Computed values

- hydroxylated anatase TiO2(001), with 4.7 terminal OH per nm², surface O atom (bonded to Ti, and to Ti of the adsorbate; 0.1 Å above the adsorbate-free surface's top heavy atom) beside the adsorbed product of the step O-TiF3* + H2O → O-TiF2(OH)* + HF (earlier: TiF4 binds at O-H and loses F as HF), coverage 0.78 per nm²: HSE06 ΔSCF on r2SCAN+rVV10 geometries (remark: its lab check passed, but had no case like this; the real surface's full reconstruction is left out; the product may have lower forms) core-level O 1s binding energy (from the vacuum level of the adsorbate-free surface, calibrated to one measured line) 535.87 eV, core-level O 1s binding-energy shift (relative to the substrate's own line) 0.12 eV
- hydroxylated monoclinic HfO2(001), with 7.6 bridging OH per nm², surface O atom (bonded to H and 2 Hf, and to Sn of the adsorbate; 0.3 Å above the adsorbate-free surface's top heavy atom) beside reacted Sn(NMe2)4 (turned into C8H25N4Sn (with H from the slab, on Hf and O)), coverage 0.95 per nm²: r2SCAN ΔSCF on r2SCAN+rVV10 geometries (remark: its lab check passed, but had no case like this; other products may be lower) core-level O 1s binding energy (from the vacuum level of the adsorbate-free surface, calibrated to one measured line) 536.65 eV, core-level O 1s binding-energy shift (relative to the substrate's own line) 1.35 eV, initial-state part of the O 1s shift (relative to the substrate's own line) 0.66 eV, final-state (screening) part of the O 1s shift (relative to the substrate's own line) 0.69 eV